Calculated properties

| compound | symmetry | case | functional | remark | result | experiment |
|---|---|---|---|---|---|---|
| cubic O8 Sn1 Zn6 | Fm$\bar{3}$m | - | DFT (LDA) | - | cell volume per atom 10.2 Å³/atom | - |
| orthorhombic Li1 O6 P1 Te1 | Imma | - | MACE-MPA-0 (machine-learned potential) | without LO-TO splitting | highest phonon wavenumber at q = 0 (without LO–TO splitting) 914 cm-1 | - |
| tetragonal Ag1 Lu1 O1 Se1 | I4$_{1}$md | - | MACE-MPA-0+D3(BJ) (machine-learned potential) | without LO-TO splitting | highest phonon wavenumber at q = 0 (without LO–TO splitting) 495 cm-1 | - |
| monoclinic Pb2 Re1 Si2 Ta1 | C2/m | - | DFT-r2SCAN | - | density of states within about 0.2 eV of the Fermi energy 0.298 states/eV per atom | - |
| trigonal C1 Ge1 Pb1 S1 | P3m1 | - | rev-vdW-DF2 | - | density 7.078 g cm⁻³; mean nearest-neighbour distance 2.164 angstrom; unit-cell parameter a 3.242 angstrom; unit-cell edge length c 8.346 angstrom; mean radius of the first coordination shell around the sulfur site 2.304 angstrom | - |
| SiO2 | P6222 | +1% uniaxial strain along [0001] | DFT-r2SCAN | - | CBM effective mass 0.52 m0 | SiO2 (amorphous): electron mass 0.5 m_e (film, tunnelling effective mass, thermally grown thin oxide, Fowler-Nordheim tunnelling) |
| B2 MgAg | Pm$\bar{3}$m | at 12 GPa | DFT-PBEsol | - | unit-cell parameter a 3.151 angstrom; density 7.017 g cm⁻³; mean nearest-neighbour distance 2.729 angstrom; minimum distance from Ag to its nearest neighbors 2.729 angstrom; distance from silver to the furthest atom in its first coordination sphere 2.729 angstrom; relative volume change -11.53 % | MgAg (beta', Pm-3m) at ambient pressure: density 6.013 g/cm³ (single crystal, 350 K); MgAg (B2, Pm-3m) at ambient pressure: a = 3.32 Å |
| WAl3N4 | P2/m | - | DFT-PBE | - | density 7.228 g cm⁻³; mean nearest-neighbour distance 2.048 angstrom; unit-cell parameter a 5.081 angstrom; b-axis length 2.824 angstrom; unit-cell edge length c 5.136 angstrom; conventional unit cell angle β 90.10 degrees | - |